Calculated properties

LDA predicts that CsRb2Cr3Se6 [Cm] (remark: doubtful) has an electron effective mass of 0.38 m0.
PBEsol gives a neutral missing O atom in tetragonal LuVNO [P4/mmm] (32-atom supercell) a total magnetic moment per cell of 0.026 μB and a maximum atom-resolved spin moment of 2.048 μB.
r2SCAN predicts that a neutral native O interstitial in monoclinic NaO2Br [P2_1/c] (32-atom supercell, referenced to the pure elements) has a formation energy E_f of -0.3 eV.
MACE-MPA-0 (machine-learned potential) gives an Ir atom occupying a Rh lattice site in hexagonal WRh3 [P6_3/mmc] (substituted fraction x = 1/18) an energy of substitution of -0.1 eV.